DFT results

Calculations on N incorporated on the B sublattice in Pt3B2 (space group R-3c) (1 in 16) with PET-OMAD-S (machine-learned potential) yield a ΔE_sub of 3.7 eV.

Calculations on Ba3Zn2Ge4 (space group C2/m) with PET-OMat-S (machine-learned potential) (remark: without LO-TO splitting) yield a highest optical phonon frequency at Γ of 210 cm-1.

With hybrid DFT (HSE06), we obtain for Ba2AgZn4Ge3 (space group P-4m2) an electronic DOS in a window of about ±0.4 eV centered on the Fermi energy of 0.282 states/eV per atom.

Calculations on dichlorobis(hydrazine)manganese(II) (space group C2/m) with hybrid DFT (HSE06) yield a calculated max. energy gap near E_F of 4.857 eV, a calculated E_LUMO − E_HOMO of 4.857 eV and a highest spin moment of any atom of 4.505 Bohr magnetons.

Calculations on Nb5CoRu5Pt (space group Imm2) with DFT (PBEsol) yield an electronic DOS in a window of about ±0.4 eV centered on the Fermi energy of 0.921 states/eV per atom.

With DFT (PBEsol), we obtain for the (010) surface of HfZrN2 (space group Pmmn) (4.5 Å film) (remark: doubtful) an electronic DOS in a window of about ±0.2 eV centered on the Fermi energy of 0.302 states/eV per atom.

With DFT (PBEsol), we obtain for Ag incorporated on the Au sublattice in La3Au3Sb4 (space group I-43d) (1 in 12) a ΔE_sub of 0.6 eV.

With HSE06+D3, we obtain for ZrSn2S4Se2 (space group C2/m) an average spacing between adjacent layers of 6.192 angstrom.

With DFT (PBEsol), we obtain for a neutral Sn-on-Mg antisite (13-fold site) in Mg6CoSn2 (space group P-62m) (27-atom cell) a mean radial displacement of the defect's first coordination shell (positive outward) of 0.052 angstrom and a largest host-atom relaxation distance of 0.473 angstrom.

Calculations on Be2CuGaS4 (space group I-42m) with PET-MAD-S 1.6+D3(BJ) (machine-learned potential) yield a polycrystalline shear modulus in the Voigt-Reuss-Hill approximation of 47.89 GPa, a Young's modulus E in the Hill approximation of 122.3 GPa, an elastic modulus C11 of 131.5 GPa, an elastic modulus C12 of 68.15 GPa, an elastic modulus C13 of 72.21 GPa and an elastic modulus C33 of 136.0 GPa.

Calculations on the (100) surface of AgCu2PSe4 (space group I-42m) (11.4 Å film) with SevenNet-l3i5 (machine-learned potential) yield a surface energy γ of 0.3 J/m².

With SG4, we obtain for Hf2AgCu (space group P4mm) an electronic DOS in a window of about ±0.4 eV centered on the Fermi energy of 0.522 states/eV per atom.

With DFT (PBEsol), we obtain for a neutral Zn-on-Ti antisite (site 1 of 3) in Ti5Ru6Zn (space group Immm) (24-atom cell, from the pure elements) a formation energy E_f of 1.6 eV.

With DFT (PBEsol), we obtain for Ru4NiAl5 (space group P4/mmm) (remark: without LO-TO splitting) a highest optical phonon frequency at Γ of 363 cm-1.

With DFT (r2SCAN), we obtain for KCaBrI2 (space group P2_1/m) a closest atom–atom distance of 2.793 angstrom.

With DFT (LDA), we obtain for I incorporated on the S sublattice in V2CS (space group R-3m) (1 in 7) (remark: doubtful: it includes the strain energy of another functional's geometry) a ΔE_sub of 3.3 eV.

With DFT (PBEsol), we obtain for the Pb2PdCl6 (001) surface (space group P2_1/c) (12.1 Å film) an electron affinity (EA) of 4.8 eV.

Calculations on WFePd6 (space group P4/mmm) with DFT (r2SCAN) yield an electronic DOS in a window of about ±0.4 eV centered on the Fermi energy of 0.712 states/eV per atom, a spin polarization near E_F of -36.94 % and a highest spin moment of any atom of 3.547 Bohr magnetons.

With MS-B86bl, we obtain for the L-Mg2NF (001) surface (7.5 Å film) a surface energy γ of 0.8 J/m².

With DFT (r2SCAN), we obtain for the Sc3NiZn2 (010) surface (space group Cmmm) (20.6 Å film) a vacuum work function of 3.9 eV.

Calculations on Sc2Pt8As (space group P4/mmm) with DFT (r2SCAN) yield an electronic DOS in a window of about ±0.4 eV centered on the Fermi energy of 0.400 states/eV per atom.

Calculations on TiTa2Se4 (space group C2/m) with BEEF-vdW yield a magnetic moment per atom of 0.2 μB/atom.

With optPBE-vdW, we obtain for RbInBr2 (space group C2/c) (remark: doubtful: it relaxed to a cell whose proportions differ from the given one's by over 8%) a hole conductivity effective mass (directional harmonic mean) of 0.542 m₀.

With r²SCAN-L, we obtain for a neutral Cd interstitial in Mg3Cd3STe5 (space group P3m1) (48-atom cell, from the pure elements) (remark: doubtful: it includes the strain energy of another functional's geometry) a formation energy E_f of 1.6 eV.

Calculations on As incorporated on the Se sublattice in disodium diselenide (space group P6_3/mmc) (1 in 16) with hybrid DFT (HSE06) yield a calculated max. energy gap near E_F of 0.445 eV, a calculated E_LUMO − E_HOMO of 0.000 eV, a total magnetization of the cell of 1 Bohr magnetons and a highest spin moment of any atom of 0.312 Bohr magnetons.

With DFT (LDA), we obtain for the LaAu2GaSn (100) surface (space group P4/nmm) (4.5 Å film) a vacuum work function of 3.9 eV.

With r²SCAN-L, we obtain for Bi incorporated on the Si sublattice in Hf3Si2 (space group P4/mbm) (1 in 12) (remark: doubtful: it includes the strain energy of another functional's geometry) a ΔE_sub of 2.6 eV.

Calculations on Nb incorporated on the W sublattice (next to 6 Te) in WMoSeTe3 (space group P-6m2) (1 in 6) with TASK yield a calculated E_LUMO − E_HOMO of 0.000 eV.

With BEEF-vdW, we obtain for a neutral Fe-on-Pd antisite (next to 4 Fe and 8 Pd) in FePd7 (space group I4/mmm) (32-atom cell) an electronic DOS in a window of about ±0.4 eV centered on the Fermi energy of 1.028 states/eV per atom, a spin polarization near E_F of -26.00 %, a total magnetization of the cell of 23.9 Bohr magnetons and a highest spin moment of any atom of 3.223 Bohr magnetons.

With DFT (r2SCAN), we obtain for a neutral Ti-on-Ta antisite (6-fold site) in Ti3Ta3Si4 (space group C2) (30-atom cell) an electronic DOS in a window of about ±0.4 eV centered on the Fermi energy of 0.371 states/eV per atom.

With DFT (PBEsol), we obtain for a thin (110)-oriented layer of CoPtCuAl5 (about 8 Å thick, with Ti for the outermost Al) an electronic DOS in a window of about ±0.2 eV centered on the Fermi energy of 0.549 states/eV per atom.

With DFT (PBEsol), we obtain for the Y3PtZn3Si2 (10-10) surface (space group P-62m) (11.7 Å film) an electronic DOS in a window of about ±0.2 eV centered on the Fermi energy of 0.501 states/eV per atom.